First-principles data

interstitial H near the Si(111)/SiO<sub>2</sub> interface, 0.1 Å from interface 1 in a-SiO<sub>2</sub>, bonded to 2 Si for q = +1 and to 1 Si for q = -1 / HSE (remark: one site in one model; shallow levels aren't counted; its rebonding leaves an atom further out short of a bond) / equilibrium charge state at E<sub>F</sub> = E<sub>VBM</sub> of Si 1 e / stable charge state at the Si CBM -1 e
interstitial O near the Si(001)/HfSiO<sub>4</sub> interface, 0.8 Å into the Si from interface 2, the lower (001) face of Si against HfSiO4, bonded to 2 Si at charge 0, bonded to 1 Hf + 1 Si at charge -2 / TASK (remark: one site in one model; shallow levels aren't counted; includes a wider rearrangement of the stack; the defect moves or rebonds away from this site; its depth differs with its charge) / equilibrium charge state at E<sub>F</sub> = E<sub>VBM</sub> of Si 0.00 e / stable charge state at the Si CBM -2 e
silicon monovacancy near the interface of Si<sub>3</sub>N<sub>4</sub> with the (001) face of silicon, in the silicon, 1.2 Å away from interface 1 / HISS (remark: one site in one model; shallow levels aren't counted; includes a wider rearrangement of the stack; the carrier is trapped on other atoms nearby; its rebonding leaves an atom further out short of a bond) / equilibrium charge state at E<sub>F</sub> = E<sub>VBM</sub> of Si 0.00 e / stable charge state at the Si CBM -2 e
N_Si close to the Si<sub>4</sub>O<sub>5</sub>N<sub>2</sub>–Si(001) interface, in the silicon, 7.3 Å away from interface 1 / TASK (remark: one site in one model; shallow levels aren't counted) / equilibrium charge state at E<sub>F</sub> = E<sub>VBM</sub> of Si 0.00 e / stable charge state at the Si CBM -1 e
an O vacancy near the interface of ZrO2/SiO2 on Si(001), 0.1 Å into the amorphous SiO2 from interface 3, the second interface of SiO2 with ZrO2, at a site bonded to 3 Zr / HSE (remark: one site in one model; shallow levels aren't counted) / equilibrium charge state at E<sub>F</sub> = E<sub>VBM</sub> of Si 1 e / stable charge state at the Si CBM 0.00 e
B_Si close to the HfO<sub>2</sub>–Si(001) interface, distance from interface 1 3.1 Å, within Si, upper (001) face adjoining HfO<sub>2</sub> / HISS (remark: one site in one model; shallow levels aren't counted) / equilibrium charge state at E<sub>F</sub> = E<sub>VBM</sub> of Si 0.00 e / stable charge state at the Si CBM -1 e
interstitial H near the Si(001)/Al<sub>2</sub>O<sub>3</sub> interface, 3.7 Å into the Si from interface 1, the upper (001) face of Si against Al<sub>2</sub>O<sub>3</sub>, bonded to 2 Si at charge +1, bonded to 1 Si at charge -1 / TASK (remark: one site in one model; shallow levels aren't counted; its depth differs with its charge) / equilibrium charge state at E<sub>F</sub> = E<sub>VBM</sub> of Si 1 e / stable charge state at the Si CBM -1 e